BEEF-vdW predicts that a Te_Se center (next to 2 Ir and 1 Ni) in IrNiSe₄ (C2/m) (site fraction 1/24) has an energy of substitution of 0.16 eV. GFN1-xTB (tight binding) predicts that MoSSe₃Ti (P6̄m2) (remark: doubtful: it relaxed to a cell whose proportions differ from the given one's by over 8%) has a N(E) within ~0.4 eV of E_F of 0.679 states/eV per atom.